transition-state theory on rev-vdW-DF2//r2SCAN+rVV10 run on amorphous HfO2 surface with an OH density of 6.7 nm⁻², reaction AlMe2(OiPr) → AlMe(OiPr)* + Me* (AlMe2(OiPr) = isopropoxodimethylaluminium), 1.19 nm² cell, gas at 10 Pa (remark: this method missed its lab check on sticking probabilities; includes a rearrangement of the surface; one patch of a glass that a learned potential made; the product can fall back, so it assumes a further step that takes 1 s; with estimated vibrations) finished: log10(r_net / s⁻¹) per site at 150 °C, competing reactions neglected = -5.1, log10(r_net / s⁻¹) per site at 250 °C, competing reactions neglected = -4.1, log10(r_net / s⁻¹) per site at 350 °C, competing reactions neglected = -3.5, log10(r_net / s⁻¹) per site at 450 °C, competing reactions neglected = -4.4
DFT-HSE06 run on bixbyite In2O3, In-site Zn, charge +1, spin 1, on the In site with 6 O at a mean 2.19 Å, about C2 symmetry, nucleus: Zn with 4 O at 1.97 to 2.11 Å, part of the defect, 2.6 Å from the atom with the most spin (remark: a lower, rearranged state exists; the isotropic part lacks core polarization) finished: a_iso(⁶⁷Zn) = -20.7 MHz, ⁶⁷Zn anisotropic hyperfine constant b (A∥ = a + 2b) = -0.67 MHz
HISS run on O vacancy with 2 added F atoms near the amorphous HfO2/amorphous In2O3 interface, 2.0 Å into the amorphous HfO2 from interface 1 (remark: one site in one model; not checked against measurements) finished: binding energy of 2 F relative to free atoms (positive = bound), in charge state 0 before and after = 11.14 eV
r2SCAN molecular dynamics run on aluminum oxide Al2O3, aluminum recoil atom, corundum structure, bonded to 6 O, 190-atom cell at 0 K, kicked along [1 -0.12 -0.88 -0.05], 38° from pointing at a bonded neighbour, on a line that passes 0.8 Å from the Al atom 2.7 Å ahead finished: highest kinetic energy reached by any atom except the primary knock-on atom after a recoil of 11.9 eV = 1.7 eV, highest kinetic energy reached by any atom except the primary knock-on atom after a recoil of 14.3 eV = 2.2 eV, highest kinetic energy reached by any atom except the primary knock-on atom after a recoil of 17.2 eV = 2.9 eV, highest kinetic energy reached by any atom except the primary knock-on atom after a recoil of 20.6 eV = 3.7 eV, highest kinetic energy reached by any atom except the primary knock-on atom after a recoil of 24.8 eV = 5.0 eV, highest kinetic energy reached by any atom except the primary knock-on atom after a recoil of 29.7 eV = 6.4 eV
RPBE//rev-vdW-DF2 run on dissociation of adsorbed AlH(CH3)Cl into adsorbed Al(CH3)Cl and H on the Al/Sc-terminated Al3Sc(111) surface finished: ETS − EIS, with the adsorbed reactant as initial state = 0.02 eV, ETS − E(gas-phase reactant) = -1.00 eV
ωB97M-V//r2SCAN+rVV10 run on bare MgO(100), reaction Mg* + SiF4(g) → [1 Si in Mg's place, with 2 F adsorbed]* + MgF2(g) at a top Mg atom (originally bonded to 5 O), 1.41 nm² cell (remark: not checked against measurements) finished: conversion energy ΔE_conv = 2.36 eV
LAK on r2SCAN geometries run on amorphous In-Ga-Zn oxide (In:Ga:Zn = 1:3:2), O atom (bonded to 2 In, 1 Ga and 1 Zn at 1.94 to 2.25 Å), defect-free, quenched sample 1 (remark: such values missed their lab check; a learned potential made the glass) finished: C_Q(¹⁷O) = 2.26 MHz
ωB97X-D3(BJ) run on gaseous NiF3⁻, triplet, anion of: nickel trifluoride finished: Ni–F distance (center to ligand) = 1.832 angstrom, min ∠F-Ni-F = 118 deg, widest angle at nickel between two Ni–F bonds = 119 deg